First-principles data

* CRu3Zr (space group Pm-3m), (110) slab, top layer 2 Ru, then ZrRuC: r²SCAN WF 4.20 eV
* CuGaHg2Se4 (space group I-4), (001) slab, top layer 2 Se, then HgGa: r²SCAN+rVV10 WF 5.97 eV